Simulation summary

compound  case  method  remark  result
amorphous InGaZnO₄ (a-InGaZnO₄)  Zn atom (bonded to 5 O; 2.60 Å from the defect) at interstitial H (charge +1; as a hydroxyl; nearest metals Ga at 2.3 Å, Ga at 2.4 Å, Zn at 2.6 Å, Zn at 2.6 Å and Ga at 2.9 Å)  HSE06 on r2SCAN geometries  such values missed their lab check; a learned potential made the glass  quadrupole coupling C_Q of ⁶⁷Zn -30.3 MHz
amorphous oxide with a metal composition of In:Ga:Zn = 1:1:2  Zn atom (bonded to 4 O; 3.52 Å from the defect) at interstitial H (charge -1; as a hydroxyl; nearest metals Zn at 2.5 Å, Zn at 2.6 Å, Ga at 2.9 Å, In at 3.4 Å and Ga at 3.5 Å)  LAK on r2SCAN geometries  such values missed their lab check; a learned potential made the glass; metals trap two of the electrons, and in HSE06 such forms are almost never as stable as charge +1  quadrupole coupling C_Q of ⁶⁷Zn -14.3 MHz
amorphous In-Ga-Zn oxide (In:Ga:Zn = 5:1:6)  Zn atom (bonded to 4 O; 2.97 Å from the defect) at interstitial H (charge +1; as a hydroxyl; nearest metals Zn at 2.4 Å, Zn at 2.6 Å, In at 2.7 Å, In at 2.9 Å and Zn at 3.0 Å)  HSE06 on r2SCAN geometries  such values missed their lab check; a learned potential made the glass  quadrupole coupling C_Q of ⁶⁷Zn 31.5 MHz
amorphous Ga-Zn oxide (Ga:Zn = 1:5)  Zn atom (bonded to 3 O; to 4 O without the defect; 1.52 Å from the defect) at an O vacancy (charge 0; the missing O was bonded to 4 Zn; nearest metals Zn at 1.5 Å, Zn at 1.6 Å, Zn at 2.3 Å, Zn at 2.4 Å and Zn at 3.6 Å)  LAK on r2SCAN geometries  such values missed their lab check; a learned potential made the glass  quadrupole coupling C_Q of ⁶⁷Zn -11.7 MHz
amorphous indium zinc oxide with an atomic In:Zn ratio of 1:1  Zn atom (bonded to 5 O; 3.81 Å from the defect) at an O vacancy holding one H (charge +1; as H on metal; the missing O was bonded to 3 In and 1 Zn; nearest metals Zn at 1.9 Å, In at 2.2 Å, In at 2.6 Å, In at 2.7 Å and Zn at 2.7 Å)  LAK on r2SCAN geometries  such values missed their lab check; a learned potential made the glass  quadrupole coupling C_Q of ⁶⁷Zn 18.2 MHz
amorphous indium zinc oxide with an atomic In:Zn ratio of 2:1  Zn atom (bonded to 4 O; 3.75 Å from the defect) at an O vacancy holding one H (charge +1; as H on metal; the missing O was bonded to 3 In; nearest metals In at 1.8 Å, In at 2.1 Å, In at 3.5 Å, In at 3.6 Å and In at 3.6 Å)  HSE06 on r2SCAN geometries  such values missed their lab check; a learned potential made the glass; includes a lasting rearrangement of the glass  quadrupole coupling C_Q of ⁶⁷Zn 18.7 MHz
amorphous indium zinc oxide with an atomic In:Zn ratio of 1:3  Zn atom (bonded to 4 O at 1.92 to 2.18 Å), quenched structure 3, no defects  DFT-r2SCAN  such values missed their lab check; a learned potential made the glass  quadrupole coupling C_Q of ⁶⁷Zn 28.9 MHz; field-gradient asymmetry η 0.78
amorphous oxide with a metal composition of In:Ga:Zn = 1:2:1  Zn atom (bonded to 4 O; 2.79 Å from the defect) at interstitial H (charge +1; as a hydroxyl; nearest metals Ga at 2.4 Å, Ga at 2.4 Å, Zn at 2.4 Å, Ga at 2.7 Å and Zn at 2.8 Å)  DFT-r2SCAN  such values missed their lab check; a learned potential made the glass  quadrupole coupling C_Q of ⁶⁷Zn -14.6 MHz; field-gradient asymmetry η 0.15
amorphous oxide with a metal composition of In:Ga:Zn = 1:1:4  Zn atom (bonded to 4 O; 3.14 Å from the defect) at interstitial H (charge -1; as H on metal; nearest metals Zn at 1.7 Å, Zn at 1.8 Å, Zn at 2.4 Å, Zn at 2.6 Å and Zn at 2.6 Å)  HSE06 on r2SCAN geometries  such values missed their lab check; a learned potential made the glass; usually not the lowest form at this charge  quadrupole coupling C_Q of ⁶⁷Zn -22.2 MHz
amorphous oxide with a metal composition of In:Ga:Zn = 4:1:1  Zn atom (neighbours O at 1.90, 1.97 and 2.01 Å; H at 1.65 Å; nearest metal Ga at 2.89 Å; 1.65 Å from the defect) at interstitial H (charge -1; as H on metal; nearest metals Zn at 1.7 Å, Ga at 1.7 Å, Zn at 2.3 Å, Zn at 2.7 Å and Ga at 3.1 Å)  DFT-r2SCAN  such values missed their lab check; a learned potential made the glass; usually not the lowest form at this charge  quadrupole coupling C_Q of ⁶⁷Zn -18.2 MHz; field-gradient asymmetry η 0.69
amorphous oxide with a metal composition of In:Ga:Zn = 3:1:2  Zn atom (bonded to 4 O; to 5 O without the defect; 3.53 Å from the defect) at an O vacancy (charge +2; the missing O was bonded to 2 In and 1 Ga; nearest metals In at 2.2 Å, In at 2.5 Å, Ga at 3.0 Å, Ga at 3.1 Å and In at 3.3 Å)  HSE06 on r2SCAN geometries  such values missed their lab check; a learned potential made the glass; includes a lasting rearrangement of the glass  quadrupole coupling C_Q of ⁶⁷Zn -28.6 MHz
amorphous oxide with a metal composition of In:Ga:Zn = 2:2:1  Zn atom (bonded to 4 O at 1.93 to 2.05 Å), quenched structure 5, no defects  DFT-r2SCAN  such values missed their lab check; a learned potential made the glass  quadrupole coupling C_Q of ⁶⁷Zn -11.4 MHz; field-gradient asymmetry η 0.64
amorphous oxide with a metal composition of In:Ga:Zn = 2:1:2  Zn atom (bonded to 3 O and 1 H; to 4 O without the defect; 1.75 Å from the defect) at an O vacancy holding one H (charge -1; as H on metal; the missing O was bonded to 2 Ga and 1 Zn; nearest metals Zn at 1.7 Å, Ga at 1.8 Å, Ga at 2.6 Å, Zn at 2.9 Å and In at 3.2 Å)  HSE06 on r2SCAN geometries  such values missed their lab check; a learned potential made the glass; it may ionize in a larger cell; metals trap two of the electrons, and in HSE06 such forms are almost never as stable as charge +1; includes a lasting rearrangement of the glass  quadrupole coupling C_Q of ⁶⁷Zn 13.8 MHz
amorphous gallium zinc oxide with an atomic Ga:Zn ratio of 1:2  Zn atom (neighbours O at 1.92, 2.05, 2.10 and 2.12 Å; nearest metal Ga at 2.76 Å; 2.42 Å from the defect) at an O vacancy (charge +2; the missing O was bonded to 2 Ga and 2 Zn; nearest metals Ga at 2.1 Å, Zn at 2.4 Å, Zn at 2.8 Å, Ga at 3.0 Å and Zn at 3.4 Å)  DFT-r2SCAN  such values missed their lab check; a learned potential made the glass; includes a lasting rearrangement of the glass  quadrupole coupling C_Q of ⁶⁷Zn 22.9 MHz; field-gradient asymmetry η 0.63
amorphous indium zinc oxide with an atomic In:Zn ratio of 5:1  Zn atom (bonded to 4 O; 3.28 Å from the defect) at an O vacancy (charge 0; the missing O was bonded to 4 In; nearest metals In at 2.1 Å, In at 2.2 Å, In at 2.6 Å, In at 2.7 Å and Zn at 3.3 Å)  HSE06 on r2SCAN geometries  such values missed their lab check; a learned potential made the glass; the structure isn't a minimum in HSE06  quadrupole coupling C_Q of ⁶⁷Zn -21.3 MHz
amorphous In-Ga-Zn oxide (In:Ga:Zn = 4:2:3)  Zn atom (bonded to 4 O at 1.95 to 2.08 Å), defect-free, quenched sample 2  HSE06 on r2SCAN geometries  such values missed their lab check; a learned potential made the glass  quadrupole coupling C_Q of ⁶⁷Zn -17.1 MHz